DFT results

Formula, Space group, System, Method, Remark, Result
orthorhombic AuTe2I, "Pmma, no. 51", "(001) biaxial strain, ε = -2%", GGA-PBEsol, doubtful, "near-Fermi-level density of states (DOS, window half-width ≈ 0.2 eV) 0.121 states/eV per atom"
Ti2GaAl, P4/mmm, "+2.25% biaxial strain in the (001) plane, other dimensions held", r²SCAN, -, "near-Fermi-level density of states (DOS, window half-width ≈ 0.2 eV) 0.752 states/eV per atom; strain energy 12.36 meV atom⁻¹; average in-plane normal stress (+ tensile, − compressive) 5.877 GPa"
rhombohedral NiAg, "R-3m, no. 166", under 1.5 GPa, AM05, doubtful, "near-Fermi-level density of states (DOS, window half-width ≈ 0.2 eV) 0.977 states/eV per atom; spin polarization near E_F -47.03 %"
tetragonal Ba2HfRuO6, "P4/mmm, no. 123", "+1.6% (001) biaxial strain, out-of-plane dimension fixed", LAK, not the ground state, "near-Fermi-level density of states (DOS, window half-width ≈ 0.2 eV) 0.245 states/eV per atom; spin polarization near E_F -76.05 %; maximum site-projected spin moment 1.589 μB"
tetragonal Rh2CoPtAl4, "P4/mmm, no. 123", -, WC, -, "near-Fermi-level density of states (DOS, window half-width ≈ 0.2 eV) 0.466 states/eV per atom; spin polarization near E_F 17.94 %; maximum site-projected spin moment 0.530 μB"
A15 V3Ir, Pm-3n, -, GGA-PBE, -, "near-Fermi-level density of states (DOS, window half-width ≈ 0.2 eV) 0.658 states/eV per atom"
monoclinic CeCu3GaAl, "P2/m, no. 10", -, RPBE, doubtful, "near-Fermi-level density of states (DOS, window half-width ≈ 0.2 eV) 0.903 states/eV per atom"
trigonal IrCo2Ni, "P3m1, no. 156", -, GGA-PBE, -, "near-Fermi-level density of states (DOS, window half-width ≈ 0.2 eV) 1.305 states/eV per atom; spin polarization near E_F -24.84 %; maximum site-projected spin moment 1.743 μB"
Ti4TeSe3, P-6m2, -, PBE+U, -, "near-Fermi-level density of states (DOS, window half-width ≈ 0.2 eV) 0.607 states/eV per atom"
tetragonal GdCo2GeSi, "I4mm, no. 107", -, GGA-PBE, -, "near-Fermi-level density of states (DOS, window half-width ≈ 0.2 eV) 0.666 states/eV per atom; spin polarization near E_F 8.06 %; maximum site-projected spin moment 6.792 μB"
orthorhombic TaHfCN, "Pmm2, no. 25", -, r²SCAN, -, "near-Fermi-level density of states (DOS, window half-width ≈ 0.2 eV) 0.583 states/eV per atom"
TiP, P63/mmc, -, TPSS, "doubtful: the average over energy may be far from the value at the Fermi level itself, and can even change the other way", "near-Fermi-level density of states (DOS, window half-width ≈ 0.2 eV) 0.351 states/eV per atom"
trigonal In2NAs, "P3m1, no. 156", "(10-10) biaxial strain, ε = -1.5%", GGA-PBEsol, -, "near-Fermi-level density of states (DOS, window half-width ≈ 0.2 eV) 0.181 states/eV per atom; strain energy 3.874 meV atom⁻¹; average in-plane normal stress (+ tensile, − compressive) -1.850 GPa"
cubic dicobalt phosphide, "Fm-3m, no. 225", "(001) biaxial strain, ε = +0.75%", LDA, -, "near-Fermi-level density of states (DOS, window half-width ≈ 0.2 eV) 0.522 states/eV per atom; average Fermi velocity 4.873 10⁵ m/s; strain energy 2.081 meV atom⁻¹; average in-plane normal stress (+ tensile, − compressive) 3.987 GPa"
tetragonal RbMnTe2, "I-4m2, no. 119", "(001) biaxial strain, ε = -1.5%", GGA-PBE, -, "near-Fermi-level density of states (DOS, window half-width ≈ 0.2 eV) 0.390 states/eV per atom; average Fermi velocity 3.938 10⁵ m/s; spin polarization near E_F 99.99 %; maximum site-projected spin moment 3.688 μB"
cubic manganese, "Im-3m, no. 229", -, GGA-PBEsol, -, "near-Fermi-level density of states (DOS, window half-width ≈ 0.2 eV) 2.090 states/eV per atom; average Fermi velocity 3.219 10⁵ m/s"
monoclinic TiMo5, "P2/m, no. 10", -, GGA-PBE, -, "near-Fermi-level density of states (DOS, window half-width ≈ 0.2 eV) 0.606 states/eV per atom"
L12 Pd3Au, -, "(110) biaxial strain, ε = -1%", r²SCAN, -, "near-Fermi-level density of states (DOS, window half-width ≈ 0.2 eV) 1.163 states/eV per atom; strain energy 2.401 meV atom⁻¹; average in-plane normal stress (+ tensile, − compressive) -2.439 GPa"
hexagonal WNbSe4, "P-6m2, no. 187", -, optB88-vdW, -, "near-Fermi-level density of states (DOS, window half-width ≈ 0.2 eV) 0.498 states/eV per atom"
trigonal Sn3CGe2, "P3m1, no. 156", -, LDA, doubtful, "near-Fermi-level density of states (DOS, window half-width ≈ 0.2 eV) 0.134 states/eV per atom"
trigonal HfWN, "P31m, no. 157", "+2.4% (11-20) biaxial strain, out-of-plane dimension fixed", LDA, -, "near-Fermi-level density of states (DOS, window half-width ≈ 0.2 eV) 0.305 states/eV per atom; strain energy 30.49 meV atom⁻¹; average in-plane normal stress (+ tensile, − compressive) 14.93 GPa"
AgInCuSn, Pm, at 4.5 GPa, GGA-PBE, -, "near-Fermi-level density of states (DOS, window half-width ≈ 0.2 eV) 0.331 states/eV per atom"
TaMoN, P3m1, on the lattice of HfMoN, TPSS, -, "near-Fermi-level density of states (DOS, window half-width ≈ 0.2 eV) 0.701 states/eV per atom; average Fermi velocity 4.951 10⁵ m/s"
trigonal MoRhNi2, "P3m1, no. 156", -, LDA (VWN), -, "near-Fermi-level density of states (DOS, window half-width ≈ 0.2 eV) 1.273 states/eV per atom; average Fermi velocity 2.662 10⁵ m/s"